GeLi₂S₃ (Cmc2₁, orthorhombic), temperature: 300 by Boltzmann equation in r2SCAN => r2SCAN BTE lattice thermal conductivity at 300 K, averaged over x, y and z 8.54 W/mK
half-Heusler MgNiSb (F4̄3m, cubic) by r2SCAN => minimum principal-axis plasma energy ħω_p,min 5.88 eV, planar-surface αs 45 %, light transmittance τv of a layer of thickness 200 nm under daylight illumination 7 %
Ba₂O₆PbW (R3̄, rhombohedral) by HSE06 => mean atomic volume 16.1 Å3/atom
HO₂Sc (R3m, rhombohedral) by a switching path (energies and Berry phases in r2SCAN) => intrinsic coercive electric field Ec 16.0 MV/cm
InNaSn₆ (Fm3̄m, cubic) by r2SCAN => net spin moment 0.00 μB per atom
Sc2Mg2HgCd3 (R3m) by r2SCAN => phonon-limited resistivity at 300 K along the most conductive direction (r2SCAN) 11.49 micro-ohm cm, resistivity ratio of the least conductive to the most conductive direction at the r2SCAN level 1.06, phonon-limited resistivity at 77 K from the Ziman formula (r2SCAN) 2.20 micro-ohm cm, r2SCAN phonon-limited TCR at 300 K 0.352 % per K, Drude mean free time of electrons at 300 K from the r2SCAN functional 16.8 fs, r2SCAN plasma frequency 4.99 eV
Cu₂K₂S₄Ti (P4₂/mcm, tetragonal) by r2SCAN => formation energy from the elements -1.24 eV atom⁻¹
Li₄O₃ (C2/m, monoclinic) by r2SCAN => mean atomic volume 8.4 Å3/atom